First-principles data

[Ag(H₂O)₄]⁺(aq) + C₂H₂N₃⁻(aq) ⇌ [Ag(C₂H₂N₃)(H₂O)](aq) + 3 H₂O, ligand, in any protonation state: 1,2,4-triazole by r²SCAN-D4/SMD//B3LYP-D4 with 12 explicit outer waters (remark: the same calculation in ωB97M-V/SMD missed its lab check; the method's mean absolute error on like measurements is 1.9 log units) -> log10 of the binding constant at 25 °C 6.2
the aqueous oxidation of the Ge-Si bond of Ge(SiH3)(OH)2-SiH3 (a cluster model of SiGe) by H2SO5, 3 further explicit waters, etchant at 1 mol/L, its parts already together, multistep oxidation by PBE0-D3(BJ)/SMD//B3LYP-D4 (remark: this method missed its lab check; the change with temperature is unreliable; a lower path may exist; ωB97M-V's barriers for Ge and SiGe are far above those from measured etch rates) -> log10 of the Eyring rate per bond in s⁻¹ (80 °C, 1 mol/L of preassociated etchant) -0.3, log10 of the Eyring rate per bond in s⁻¹ (130 °C, 1 mol/L of preassociated etchant) 0.2
silicon, Rhᵢ center, most stable geometry for each charge state by r2SCAN -> relaxation volume (charge +1, Fermi level at the valence band top) 4.5 Å³, relaxation volume (charge +1, Fermi level at the conduction band bottom) 1.7 Å³, slope of the formation energy with tensile biaxial strain in the (001) plane (charge +1, Fermi level at the valence band top) -35 meV/%, slope of the formation energy with tensile strain under uniaxial stress along [110] (charge +1, Fermi level at the valence band top) -16 meV/%
(110) facet of CuI, reaction Cu* + I* → Cu vacancy + CuI(g) at a top Cu atom (originally bonded to 3 I), simulation cell with a 1.52 nm² cross-section parallel to the surface by HSE06-D3(BJ)//r²SCAN+rVV10 (remark: not checked against measurements; includes a rearrangement of the surface; the vacancy's form may be peculiar to r2SCAN+rVV10) -> desorption energy of the etch product 4.42 eV
atomic F adsorbed on α-quartz SiO2(10-10) with 7.6 vicinal silanols per nm², coverage of 0.76 × 10¹⁴ cm⁻² by HSE06-D3//r²SCAN+rVV10 (remark: the same calculation in r2SCAN+rVV10 missed its lab check) -> adsorption energy (negative if bound) -0.60 eV, adsorption energy (against half a free F2 molecule) 0.17 eV
one Co atom on free-standing monolayer InSe with one Se vacancy in the upper face, at the transition state for passing through by r²SCAN+rVV10 -> height above the sheet's mid-plane -1.68 Å, Bader charge of Co 0.30 e, Hirshfeld moment of Co 1.55 μB, net spin moment 1 μB, shortest Co-Se distance 2.50 Å, shortest Co-In distance 2.56 Å
amorphous HfO₂ bearing 6.7 fluorine atoms per square nanometer, surface Hf atom (bonded to 3 O and 3 F, and to O of the adsorbate; 2.5 Å below the adsorbate-free surface's top heavy atom) beside reacted acetic acid (split into C2H3O2 (on Hf) and H (on O)), coverage 0.84 × 10¹⁴ cm⁻² by PBEsol ΔSCF on r²SCAN+rVV10 geometries (remark: its lab check passed, but had no case like this; one small patch, and a learned potential made the glass; the surface is metastable, as it has a lower form; other products may be lower; less sure for a transition metal in a compound) -> core-level Hf 4f7/2 binding-energy shift (relative to the substrate's own line) 0.92 eV
NEt3 adsorbed on diamond(100)-(2×1), with one H on each dimer atom, coverage 0.99 per nm², intact by HSE06-D3//r²SCAN+rVV10 (remark: not checked against measurements) -> adsorption energy (negative if bound) -0.47 eV
bare TiN(100) surface, reaction MoO2Cl2 → MoO2Cl* + Cl* at a full inhibitor layer of hexafluoroacetylacetone (enol) (bound by Hhfac → C5HO2F6* + ½ H2; 2.8 per nm²), 1.78 nm² surface unit cell, gas-phase pressure of 10 Pa by transition-state theory on r²SCAN+rVV10 (remark: not checked against measurements; an unconfirmed saddle; its electronic state is in doubt; with estimated vibrations) -> Arrhenius activation energy of the reaction from the adsorbed state (400 °C) 0.58 eV, log10 of the prefactor of the reaction from the adsorbed state in s⁻¹ (400 °C) 10.5, log10 of the rate constant of the reaction from the adsorbed state in s⁻¹ (400 °C) 6.2, log10 of the forward rate per site in s⁻¹, ignoring the reverse reaction (400 °C) -4.1
CH₂C(O)CHN(CH₂)CH₂O* fragmentation step giving CH₂NCHC(CH₂)O* + HCHO* on an Cu(111) slab by harmonic transition-state theory on RPBE//rev-vdW-DF2 -> log10 of the forward rate constant in s⁻¹ (200 °C) 6.4, log10 of the forward rate constant in s⁻¹ (300 °C) 7.7, log10 of the forward rate constant in s⁻¹ (400 °C) 8.7, log10 of the backward rate constant in s⁻¹ (300 °C, per site at unit coverages) 10.8
gaseous Fe(acnac)2, acnac: 4-methylamino-3-penten-2-onato by ωB97M(2)//PBE0-D3(BJ) -> energy of the triplet relative to the quintet 6.3 kJ/mol
amorphous InGaZnO₄ film surface with an areal OH density of 6.9/nm², bis(ethylcyclopentadienyl)ruthenium adsorbed, cell footprint 1.16 nm² by r²SCAN+rVV10 (remark: not checked against measurements; crowded by its periodic images; one patch of a glass that a learned potential made; the slab has a lower form) -> molecular adsorption energy (negative if bound) -1.30 eV
a-In–Ga–Zn–O with cation ratio In:Ga:Zn = 4:2:3, In atom (neighbours O at 2.13, 2.15, 2.16, 2.18, 2.37 and 2.39 Å; nearest metal Zn at 3.19 Å; 4.53 Å from the defect) at interstitial H (charge 0; as H on metal; nearest metals Zn at 1.8 Å, In at 2.0 Å, Zn at 3.1 Å, In at 3.1 Å and Zn at 3.1 Å) by r2SCAN (remark: a learned potential made the glass; the structure isn't a minimum in HSE06; this form is never the stable one in HSE06) -> net s spin on the atom (in its PAW sphere) -0.003 electrons, net p spin on the atom (in its PAW sphere) -0.001 electrons, net d spin on the atom (in its PAW sphere) 0.002 electrons
wurtzite Al0.67Sc0.33N with Ti on 2.08% of the cation sites and C on 2.08% of the anion sites, stress-free, one quasi-random Al31Sc16TiCN47 cell, single domain by r²SCAN+rVV10 (remark: this method missed its lab check) -> piezoelectric constant d33 24.8 pm/V, piezoelectric constant d31 -8.8 pm/V, piezoelectric constant d15 -2.1 pm/V, piezoelectric constant d33,f of a clamped film (along c) 12.99 pm/V
I⁻ formation from gas-phase GeFI₃⁻ by neutral loss of GeFI₂ by ωB97M-V//ωB97X-D3(BJ) (remark: not checked against measurements) -> dissociation energy at 0 K 1.92 eV
Gd-substituted polar orthorhombic Hf₀.₅Zr₀.₅O₂ with Gd on 6.25% of cation sites and 1.56% of the O sites vacant to compensate it, ε = -3% (biaxial), (001) film, Hf₁₅Zr₁₅Gd₂O₆₃ SQS supercell, uniform P reversal along the tetragonal-mediated path by r²SCAN+rVV10 -> mean travel of the anions relative to the cations 0.569 Å, effective charge of an anion over its travel -2.07 e
substitutional Cl at an inner N site in a freestanding MoSi₂N₄ monolayer by HSE06 (remark: such sites, shapes and spins missed their lab check) -> net spin moment (charge +1) 1 μB, distance from the Cl atom to its nearest neighbour, Mo (charge +1) 2.30 Å, Bader charge of the Cl atom (charge +1) -0.54 e, net spin moment (charge 0) 0.0 μB, distance from the Cl atom to its nearest neighbour, Mo (charge 0) 2.31 Å, Bader charge of the Cl atom (charge 0) -0.50 e
monoclinic (P21/c) ZrO₂ with Al on 6.25% and Y on 6.25% of cation sites and compensating vacancies on 3.12% of O sites, σ = 0, single SQS configuration, Zr₂₈Al₂Y₂O₆₂ by PBEsol (remark: not checked against measurements) -> shortest edge of the pseudocubic cell 5.156 Å, middle edge of the pseudocubic cell 5.192 Å, longest edge of the pseudocubic cell 5.293 Å
reaction of SiF₄ with N₂H₄ to form SiF₃NHNH₂ and HF in the gas phase by transition-state theory with Eckart tunneling on PW6B95-D3(BJ)//ωB97X-D3(BJ) (remark: the same calculation in ωB97M-V missed its lab check on rates) -> log10 of the rate constant in cm³ molecule⁻¹ s⁻¹ (100 °C, high-pressure limit) -28.3, log10 of the rate constant in cm³ molecule⁻¹ s⁻¹ (200 °C, high-pressure limit) -25.2, log10 of the rate constant in cm³ molecule⁻¹ s⁻¹ (300 °C, high-pressure limit) -23.1, log10 of the rate constant in cm³ molecule⁻¹ s⁻¹ (400 °C, high-pressure limit) -21.6
reaction of the F⁻ anion with Sn(OH)₃–OSn(OH)₃ (model compound for SnO₂) that cleaves the Sn–O linkage in water, 1 M etchant, 6 more waters treated explicitly, bond from the metal to the incoming group forms first by PBE0-D3(BJ)/SMD//B3LYP-D4 (remark: this method missed its lab check; includes the metal's uptake of water; the metal may hold too few waters; forms with a further bridge, which can be much lower, were left out) -> Gibbs energy of the reactant complex relative to the separated reactants (25 °C) -98.0 kJ/mol, Gibbs energy of the first transition state relative to the separated reactants (Sn-F forms and H transfer, 25 °C) -59.8 kJ/mol, Gibbs energy of the first intermediate relative to the separated reactants (with the bond whole and a new group other than water on the metal, 25 °C) -120.0 kJ/mol, Gibbs energy of the second transition state relative to the separated reactants (H transfer, 25 °C) -59.9 kJ/mol, Gibbs energy of the second intermediate relative to the separated reactants (with the bond whole and a new group other than water on the metal, 25 °C) -64.1 kJ/mol, Gibbs energy of the product complex relative to the separated reactants (25 °C) -83.1 kJ/mol
a-In–Ga–Zn–O with cation ratio In:Ga:Zn = 1:1:4, O atom (neighbours Ga at 1.84 Å (which has 4 O), Zn at 1.92 Å (5 O), Zn at 1.95 Å (4 O)), no defects, quench #3, broadening = 1 eV, energy calibrated to expt. ZnO peak by r²SCAN with a full core hole (remark: such values missed their lab check; a learned potential made the glass) -> onset of the O K-edge absorption (where the cross-section reaches 0.25 Mb) 531.91 eV, centroid of the O K-edge absorption (over 528 to 548 eV) 538.78 eV, peak energy of the O K-edge absorption (1st of 3 peaks) 534.6 eV, peak energy of the O K-edge absorption (2nd of 3 peaks) 537.5 eV, peak energy of the O K-edge absorption (3rd of 3 peaks) 545.2 eV
In₂O₃(111) (bixbyite, hydroxylated, 3.4 bridging OH/nm²), band of the skeletal bend at Mo bonded to Cl and three O (mixed with the skeletal bend at In bonded to six O; 3 modes per cell) at the reacting site after the step O-H* + MoO2Cl2 → O-MoO2Cl* + HCl, cell covering 1.8 square nanometres by rev-vdW-DF2 (remark: such values missed their lab check in r2SCAN+rVV10; the product may have lower forms) -> harmonic wavenumber (intensity-weighted mean) 327 cm-1
β-Si3N4(0001) with 6.0 NH2 and 6.0 NH per nm², loss peak (mostly the antisymmetric N-H stretch of hydrogen-bonded NH2 bonded to Hf and Si) in the infrared difference spectrum (after less before, reacting groups only, field normal to the surface, 20 cm-1 line width) of the step N-HfCl3* + NH3 → N-HfCl2(NH2)* + HCl (earlier: HfCl4 binds at N-H and loses Cl as HCl), 1.5 nm² cell by r²SCAN+rVV10 (remark: such values missed their lab check in r2SCAN+rVV10; the product may have lower forms) -> harmonic wavenumber 3472 cm-1
hydrogen interstitial defect in amorphous In-Ga-Zn oxide of metal composition In:Ga:Zn = 1:3:6, number of atoms: 154, sample index: 2, Fermi level: CBM, reference: ½H₂ by HISS (remark: a learned potential made the glass; not checked against measurements) -> formation energy at the most stable site (charge +1) -0.52 eV, formation energy at the most stable site (charge -1, counting only the hydride at -1) -0.09 eV, formation energy at the most stable site (charge -1, as a hydroxyl beside two trapped electrons) -0.49 eV
gaseous IF4⁻, singlet, anion of: iodine tetrafluoride by ωB97X-D3(BJ) -> Hirshfeld charge on the I atom 0.47 e, Hirshfeld charge on each F atom -0.37 e
Co native oxide surface model: wurtzite CoO(0001), 5.7 OH/nm², all bridging, reaction BuSH → SBu* + H* (by S-H scission; BuSH = butanethiol), cell footprint 1.40 nm² by optB88-vdW//r²SCAN+rVV10 (remark: not checked against measurements; this method nearly closes the oxide's gap) -> reaction energy (from the separated reactants to the adsorbed products, with the surface annealed) -1.57 eV
amorphous indium-zinc oxide (1:3 In:Zn), Zn atom (neighbours O at 1.89, 1.90 and 2.33 Å; H at 1.66 Å; nearest metal Zn at 2.60 Å; 1.66 Å from the defect) at an O vacancy holding one H (charge -1; as H on metal; the missing O was bonded to 1 In and 3 Zn; nearest metals Zn at 1.9 Å, Zn at 2.0 Å, Zn at 2.1 Å, In at 2.1 Å and Zn at 3.0 Å) by r²SCAN ΔSCF (remark: not checked against measurements; a learned potential made the glass; it may ionize in a larger cell; metals trap two of the electrons, and in HSE06 such forms are almost never as stable as charge +1; without the cell's charged background, about 0.2 eV higher per unit of positive charge) -> core-level Zn 2p binding-energy shift (relative to its element's mean in the defect-free film) 0.62 eV
Al at the Cu/TaN coincidence phase boundary, (111) plane of Cu against the N-terminated (0001) plane of WC-type TaN, solute occupying an Cu site 2.9 Å from the interface plane, one per 0.66 nm², surface cells matched 4:3, rotated by 30°, TaN strained -0.6% and -0.6% by r2SCAN (remark: not checked against measurements; an idealized interface, with no sites tried inside the TaN) -> segregation energy from a substitutional site in bulk Cu (negative if bound) 0.00 eV
antipolar Pbca-HfO₂ with 3.12% of the host cations replaced by magnesium and 1.56% of the oxygen sites left vacant to compensate, on a (111) polar-phase template at +1% epitaxial strain, in its own energetically favored orientation, one Hf₃₁MgO₆₃ quasirandom configuration by LDA (remark: not checked against measurements) -> energy relative to the polar Pca21 film -9.7 meV per formula unit
CF⁻ formation by electron impact on gas-phase C₂F₂ (ion-pair channel, with CF⁺ as co-product), parent molecule: difluoroacetylene by r²SCAN-D4//ωB97X-D3(BJ) (remark: not checked against measurements) -> thermochemical threshold energy at 0 K 13.64 eV
HfZrO4 (space group Pc), vacancy of Zr, an ordered alloy, in its lowest form at each charge by HSE06 (remark: not checked against measurements) -> lowest principal value of the elastic dipole (positive if it expands the crystal) (charge -4, Fermi level at the valence band top) 4.3 eV, middle principal value of the elastic dipole (positive if it expands the crystal) (charge -4, Fermi level at the valence band top) 19.3 eV, highest principal value of the elastic dipole (positive if it expands the crystal) (charge -4, Fermi level at the valence band top) 19.8 eV
bare α-Al2O3(0001), surface O atom (bonded to 2 Al, and to W of the adsorbate; 0.6 Å above the adsorbate-free surface's top heavy atom) beside intact adsorbed WF6, coverage 0.73 per nm² by r²SCAN ΔSCF on r²SCAN+rVV10 geometries (remark: its lab check passed, but had no case like this; partly dissociated, with a bond stretched by over 18%; at best metastable, as a reacted form is lower; a bond of the surface opens; less sure, as electrons probably drifted into a level that the hole pulls down) -> core-level O 1s binding energy (from the vacuum level of the adsorbate-free surface, calibrated to one measured line) 537.21 eV, core-level O 1s binding-energy shift (relative to the substrate's own line) 1.87 eV, final-state (screening) part of the O 1s shift (relative to the substrate's own line) -0.44 eV